Computed values

- low-density non-crystalline InGaZnO4 (mass density 4.75 g/cm³), Zn atom (bonded to 3 O; 3.21 Å from the defect) at an O vacancy holding one H (charge -1; as H on metal; the missing O was bonded to 1 In and 2 Ga; nearest metals Ga at 1.6 Å, Ga at 1.8 Å, In at 2.3 Å, Zn at 3.2 Å and Zn at 3.2 Å): LAK on r²SCAN geometries (remark: such values missed their lab check; a learned potential made the glass; metals trap two of the electrons, and in HSE06 such forms are almost never as stable as charge +1) ⁶⁷Zn quadrupole coupling constant (C_Q) 51.8 MHz